Computed values

DFT (PBEsol) gives monoclinic Sn₂CuAg₂Ni₃ (Pm) a min. Cu–1NN distance of 2.573 angstrom and a longest Cu–neighbour distance in the first coordination sphere of 2.791 angstrom.
SCAN gives tetragonal NiRuNbSi₂ (I4̄m2) (remark: doubtful: it includes the strain energy of another functional's geometry) a formation enthalpy of -0.53 eV/atom.
PET-MAD-S 1.6 (machine-learned potential) predicts that orthorhombic ordered In₀.₇₅Ga₀.₂₅P (Amm2) (under biaxial strain of +0.75% in the (001) plane) has a volume per atom of 24.5 Å³ per atom.
Experiment gives unstrained PbTiO3 (P4mm) a Young's modulus of 81 GPa (298 K). Experiment gives unstrained PbTiO3 (cubic paraelectric, Pm-3m) a C11 of 234 GPa (783 K) and a C44 of 62 GPa (783 K). DFT-LDA gives PbTiO3 (Pm-3m) (on the lattice of PbHfO3) an arithmetic mean of the Voigt and Reuss shear moduli of 63.00 GPa, a VRH Young's modulus of 155.6 GPa, a C11 of 154.6 GPa, a C12 of 69.39 GPa and a C44 of 81.91 GPa.
WC predicts that Ga2AlPAs2 (P3m1) has a formation enthalpy of -0.41 eV/atom.
DFT (PBEsol) gives rhombohedral TiSi₃O₈ (R3m) (-4.5% uniaxial deformation along [11̄00], cell otherwise fixed) (remark: doubtful) a conduction-band effective mass of 3.04 mₑ.
DFT (PBE) gives tetragonal VFeLa₂O₆ (P4/mmm) a net spin moment of 0.47 μB/atom.
PBE+D3(BJ) predicts that TaMo3Se5Te3 (Pm) has a volume per atom of 21.7 Å³ per atom.